Simulation summary

AlHBr adsorbed on Al/Sc-terminated Al3Sc(111) by optB88-vdW//rev-vdW-DF2 (remark: the same calculation in rev-vdW-DF2 missed its lab check) => energy of formation from Al(s) and HBr(g) -2.13 eV
wurtzite GaN (P63mc), vacancy of Ga next to a vacancy of N, charge -1, spin 1/2, about C1 symmetry, nucleus: N with 4 Ga at 1.95 to 1.96 Å, 2.98 Å from the atom with the most spin by HSE06 => ¹⁴N Fermi contact hyperfine constant 4.80 MHz, dipolar hyperfine coupling T of ¹⁴N (A∥ = A_iso + 2T) 2.08 MHz, e²Qq/h (¹⁴N) -0.09 MHz, Voronoi spin population of the atom 0.036 electrons, spin-up minus spin-down s occupation in the atom's PAW sphere 0.002 electrons, l = 1 component of the spin population in the atom's PAW sphere 0.026 electrons
initially clean monoclinic ZrO2(-111) with 5.3 × 10¹⁴ O atoms per cm² replaced, each by 2 Br atoms, 1.33 nm² cell by r2SCAN+rVV10 (remark: a rebuilt layer, which a real surface needn't reach) => mean net atomic charge (Bader) of added Br with 2 Zr neighbors -0.61 e, mean length of the Br-Zr bonds formed by added Br with Zr coordination number 2 2.797 Å
β-Si3N4 (P63/m, no. 176), nitrogen interstitial (N_i), in its lowest form at each charge by HSE06 (remark: the supercell may bias an open shell's anisotropy; not checked against measurements) => Fermi level above EV at which the stable charge state changes between +1 and 0, for a hydrostatic volume change of -1.5% 1.170 eV, Fermi level above EV at which the stable charge state changes between +1 and 0, for a hydrostatic volume change of +1.5% 1.187 eV, ε(+1/0) − E_VBM at -2% biaxial (001) strain 1.167 eV, ε(+1/0) − E_VBM at +2% biaxial (001) strain 1.185 eV, CTL (+1/0) from the valence band edge at -1% strain, [100] uniaxial loading, most favourable orientation 1.151 eV, CTL (+1/0) from the valence band edge at +1% strain, [100] uniaxial loading, most favourable orientation 1.145 eV
diamond cubic Si (Fd-3m), Be on Si's site, charge -1, spin 1/2, about C3v symmetry, nucleus: Si with 4 Si at 2.36 Å, 7.6 Å from the atom with the most spin, mean of 3 alike by PBEsol on HSE06 geometries (remark: probably depends on the cell's size; the isotropic part lacks core polarization) => ²⁹Si isotropic hyperfine coupling constant -1.68 MHz, b(²⁹Si) (A∥ = a + 2b) -1.21 MHz
amorphous In-Ga mixed oxide with a molar In-to-Ga ratio of 1:2, O atom (bonded to 2 In and 1 Ga; 3.19 Å from the defect) at an O vacancy (charge +2; the missing O was bonded to 4 In; nearest metals In at 2.0 Å, In at 2.2 Å, In at 2.5 Å, Ga at 3.2 Å and In at 3.5 Å) by r²SCAN (remark: not checked against measurements; a learned potential made the glass; includes a lasting rearrangement of the glass; without the cell's charged background, about 0.2 eV higher per unit of positive charge; with the core hole its sign may differ) => ΔEB(O 1s, initial state) with respect to the pristine-film O average -0.15 eV, initial-state oxygen 1s core-electron binding energy minus that of the same atom without the defect -0.24 eV
bare (111) face of copper, reaction benzotriazole → C6H5N3* (with its ring open), 0.88 nm² cell, gas at 10 Pa by transition-state theory on optB88-vdW//r2SCAN+rVV10 (remark: r2SCAN+rVV10 missed its lab check on sticking probabilities; the product can fall back, so it assumes a further step that takes 1 s; with estimated vibrations) => log10(r_net / s⁻¹) per site at 150 °C, competing reactions neglected -8.0, log10(r_net / s⁻¹) per site at 250 °C, competing reactions neglected -9.1, log10(r_net / s⁻¹) per site at 350 °C, competing reactions neglected -9.8, log10(r_net / s⁻¹) per site at 450 °C, competing reactions neglected -10.3
aqueous cleavage of the Ge-O bond of Ge(OH)2F-OSiH3 (a cluster model of SiGe's oxide) by H2O2 (keeping its O-O bond), 3 further explicit waters, etchant at 1 mol/L, associative path by LC-ωPBE-D3(BJ)/SMD//B3LYP-D4 (remark: this method missed its lab check; the change with temperature is unreliable) => log10 of the Eyring rate constant per bond (s⁻¹) at 80 °C and 1 M etchant 2.6
wurtzite AlN with Hf on 6.25% of the cation sites and compensating vacancies on 2.08% of the cation sites, (0001) film at -2% biaxial strain, one quasi-random Al44Hf3N48 cell, single domain by PBEsol (remark: the same calculation in r2SCAN+rVV10 missed its lab check) => piezoelectric strain coefficient d33,f of a clamped thin film, normal to the film plane 3.80 pm/V
Si3Ge (P-4m2) doped with boron to 1.9×10²⁰ cm⁻³ (1.56% of the germanium sites), ordered alloy, periodic array of neutral dopants, at the undoped r2SCAN lattice, no spin-orbit coupling by LAK on r2SCAN geometries (remark: the same calculation in HSE06 missed its lab check) => hole conductivity effective mass 0.332 m_0, unscreened plasma frequency 0.885 eV
the gas-phase dissociative electron attachment e⁻ + SiF2(SH) → SiF2⁻ + SH by B2GP-PLYP-D3(BJ)//ωB97X-D3(BJ) (remark: not checked against measurements) => 0 K thermochemical limit for the reaction 1.50 eV
F-transfer step from adsorbed PF2 to the Mo(110) surface, PF2* → PF* + F* by rev-vdW-DF2 (remark: this method missed its lab check) => intrinsic activation energy of the surface step, from the adsorbed reactant 0.02 eV
gas-phase dissociative ionization e⁻ + thd → (CH3)3CC(O)CHCO + tBu⁺ + 2 e⁻, parent molecule: the neutral radical of the 2,2,6,6-tetramethyl-3,5-heptanedionato ligand by ωB97M-V//ωB97X-D3(BJ) (remark: not checked against measurements) => 0 K thermochemical limit for the reaction 7.48 eV
CCN on Si-terminated CoSi2(111) by r2SCAN+rVV10//rev-vdW-DF2 (remark: the same calculation in rev-vdW-DF2 missed its lab check) => ΔEf (vs. CH4(g), NH3(g), H2(g)) 5.04 eV
the aqueous cleavage of the Si-O bond of SiF3-OSi(CH3)3 (a cluster model of a silylated oxide or low-k film) by HF, 3 further explicit waters, etchant at 1 mol/L, associative path by B3LYP-D4/C-PCM (remark: this method missed its lab check) => ΔG(lower → upper point) at T = 25 °C using the barrier-determining pair from ωB97M-V 36.9 kJ/mol
clean Ge(100)-p(2×2) surface with asymmetric dimers, Cl atom (in Cl3Hf; bonded to Hf; Cl-Hf 2.30 Å) of the adsorbed product of the step HfCl4 → HfCl3* + Cl*, coverage 0.78 per nm² by PBEsol ΔSCF on r2SCAN+rVV10 geometries (remark: not checked against measurements; the product may have lower forms; less sure, as electrons probably drifted into a level that the hole pulls down) => Cl 2p3/2 XPS chemical shift referenced to the Cl atom bonded to Hf in the free HfCl4 molecule -1.89 eV
gas-phase protolysis Rh(C2H4)2(acac) + HCl → Rh(C2H4)2Cl + Hacac, Hacac: acetylacetone (enol), acac: acetylacetonate by transition-state theory with Eckart tunneling on PBE0-D3(BJ)//ωB97X-D3(BJ) (remark: the same calculation in ωB97M-V missed its lab check on rates) => log10 of the bimolecular rate constant in cm³/(molecule·s) at 100 °C (high-pressure limit) -15.9, log10 of the bimolecular rate constant in cm³/(molecule·s) at 200 °C (high-pressure limit) -15.3, log10 of the bimolecular rate constant in cm³/(molecule·s) at 300 °C (high-pressure limit) -14.8, log10 of the bimolecular rate constant in cm³/(molecule·s) at 400 °C (high-pressure limit) -14.5
hexagonal La2O3 (P-3m1), Mn on La's site, net spin 3 μB at charge +1 and 4 μB at charge 0, in a metastable form at charge +1 by r²SCAN (remark: one charge is never the lowest (negative U); may be a broken-symmetry spin state) => ΔQ in the one-dimensional configuration coordinate diagram (+1/0) 7.59 amu^½ Å, largest atom displacement on changing charge state, +1/0 0.84 Å
amorphous In-Ga mixed oxide with a molar In-to-Ga ratio of 3:1, O atom (bonded to 2 In and 1 Ga; 3.94 Å from the defect) at an O vacancy (charge 0; the missing O was bonded to 1 In and 2 Ga; nearest metals Ga at 2.0 Å, In at 2.0 Å, Ga at 2.7 Å, Ga at 3.2 Å and In at 3.5 Å) by r²SCAN (remark: such values missed their lab check; a learned potential made the glass) => ¹⁷O quadrupole coupling C_Q (eQV_zz/h) 5.73 MHz, electric-field-gradient (EFG) asymmetry η 0.31
Ni2ScSi2 (I4/mmm, no. 139), (100) top surface, current in that plane and perpendicular to [010], single crystal with fully diffuse surfaces by r2SCAN + a Boltzmann size-effect model (remark: not checked against measurements; its bulk resistivity comes from a calculation that missed its lab check) => film resistivity ρ at t = 5 nm, T = 295 K 16.2 uOhm cm, film resistivity ρ at t = 10 nm, T = 295 K 13.5 uOhm cm, film resistivity ρ at t = 20 nm, T = 295 K 12.2 uOhm cm
amorphous-phase In2O3, O atom (bonded to 4 In; 3.52 Å from the defect) at interstitial H (charge +1; as a hydroxyl; nearest metals In at 2.9 Å, In at 2.9 Å, In at 2.9 Å, In at 3.1 Å and In at 3.1 Å) by HSE06 on r2SCAN geometries (remark: such values missed their lab check; a learned potential made the glass) => ¹⁷O quadrupole coupling C_Q (eQV_zz/h) -2.06 MHz
Pt2Si (I4/mmm, no. 139), oxygen interstitial (O_i) by r²SCAN (remark: not checked against measurements) => formation energy relative to the most stable O site in the extreme Pt-rich limit, where a native defect has zero formation energy 0.40 eV, formation energy relative to the most stable O site in the extreme Si-rich limit, where a native defect has zero formation energy 1.92 eV, formation energy above that of the most favorable O site, for chemical potentials at the middle of their allowed range 1.16 eV
Hf0.5Zr0.5O2:Fe (6.25 cat%) in the monoclinic P21/c phase with compensating V_O on 1.56% of sites, stress-free, one quasi-random Hf15Zr15Fe2O63 cell by r²SCAN (remark: not checked against measurements) => average ion-clamped dielectric constant ε∞ 4.78
gas-phase reaction e + C2F5 → CF3CF + F⁺ + 2e, parent molecule: pentafluoroethyl radical by ωB97M-V//ωB97X-D3(BJ) (remark: not checked against measurements) => 0 K thermochemical limit for the reaction 22.15 eV
amorphous 1:3:6 indium-gallium-zinc oxide, Zn atom (bonded to 4 O; 2.97 Å from the defect) at an O vacancy holding two H (charge +2; as one H on metal and a hydroxyl; the missing O was bonded to 1 In, 1 Ga and 2 Zn; nearest metals Ga at 1.9 Å, Zn at 2.0 Å, Zn at 2.2 Å, In at 3.1 Å and Ga at 3.5 Å) by r²SCAN (remark: not checked against measurements; a learned potential made the glass; without the cell's charged background, about 0.2 eV higher per unit of positive charge; with the core hole its sign may differ) => ΔEB(Zn 1s, initial state) with respect to the pristine-film Zn average -0.01 eV, initial-state zinc 1s core-electron binding energy minus that of the same atom without the defect -0.06 eV
Ruddlesden-Popper phase Ba2HfO4, (001) film at -2% biaxial strain, space group I4/mmm, the ideal Ruddlesden-Popper cell's axes a ≤ b, single domain at 0 K and fixed strain by r2SCAN+rVV10 with PBEsol's Born charges and ε∞ (remark: not checked against measurements) => average total (electronic + ionic) dielectric constant 23.3, static relative permittivity along the film normal 20.4, static dielectric constant along a 24.8, zero-frequency dielectric constant for E ∥ b 24.8, static εr along c 20.4
amorphous 1:1:2 indium-gallium-zinc oxide, In atom (neighbours O at 2.05, 2.19, 2.23, 2.24 and 2.37 Å; H at 1.78 Å; nearest metal Zn at 3.14 Å; 1.78 Å from the defect) at interstitial H (charge -1; as H on metal; nearest metals In at 1.8 Å, In at 2.0 Å, In at 2.9 Å, Zn at 3.0 Å and Zn at 3.0 Å) by LAK ΔSCF on r2SCAN geometries (remark: not checked against measurements; a learned potential made the glass; usually not the lowest form at this charge; includes a lasting rearrangement of the glass; without the cell's charged background, about 0.2 eV higher per unit of positive charge) => In 3d core-level binding energy shift relative to the In average in the defect-free film -0.84 eV
amorphous Ta2O5 with 4.7 OH per nm², reaction O-H* + Hf(NMe2)4 → O-Hf(NMe2)3* + HNMe2 (Hf(NMe2)4 = tetrakis(dimethylamido)hafnium) at a full inhibitor layer of ethanol (bound by EtOH + OH* → C2H5O* + H2O; 4.7 per nm²), less one molecule per cell,, 1.27 nm² cell, gas at 10 Pa by transition-state theory on optB88-vdW//r2SCAN+rVV10 (remark: not checked against measurements; an upper limit; one patch of a glass that a learned potential made; the slab has a lower form; with estimated vibrations) => log10(r_net / s⁻¹) per site at 150 °C, competing reactions neglected 4.1, log10(r_net / s⁻¹) per site at 250 °C, competing reactions neglected 4.1, log10(r_net / s⁻¹) per site at 350 °C, competing reactions neglected 4.0
solid In(iPr-amd)2Cl, molecular crystal, space group C2/c, 2 formula units per primitive cell by rev-vdW-DF2 (remark: this method missed its lab check on differences between like compounds; this functional's sublimation energies depend on the pseudopotentials) => ΔE_sub (static, no vibrations) 145.1 kJ/mol, enthalpy change on sublimation at 298 K 141.6 kJ/mol, E_coh (relative to isolated molecules at the in-crystal geometry) 154.0 kJ/mol, energy of the gas-phase optimised molecule relative to the isolated molecule in its crystal conformation -9.0 kJ/mol
Re(0001) at a terrace loading of 5.7 Cl/nm², etch step *ReCl4 + *Cl → ReCl5(g) (the Re is an adatom, and takes Cl from the terrace), 1.05 nm² cell by r2SCAN+rVV10 (remark: the open-shell product is less sure) => ΔZPE for the step to the separated products -0.03 eV
the reaction AlCpI* → AlI* + (Cp)* on Al-terminated Al3Ta(110) by harmonic transition-state theory on rev-vdW-DF2 (remark: this method missed its lab check on barriers; the surface itself rearranges) => log10(k_rev/s⁻¹) at 300 °C, per site at unit coverages 10.3
amorphous InGaZnO4 quenched at 270 K/ps, Ga atom (bonded to 4 O; 3.86 Å from the defect) at interstitial H (charge -1; as H on metal; nearest metals Ga at 1.6 Å, Zn at 3.0 Å, In at 3.0 Å, Zn at 3.1 Å and Ga at 3.2 Å) by r²SCAN (remark: not checked against measurements; a learned potential made the glass; usually not the lowest form at this charge; includes a lasting rearrangement of the glass; without the cell's charged background, about 0.2 eV higher per unit of positive charge; with the core hole its sign may differ) => ΔEB(Ga 1s, initial state) with respect to the pristine-film Ga average 0.23 eV, initial-state gallium 1s core-electron binding energy minus that of the same atom without the defect 0.04 eV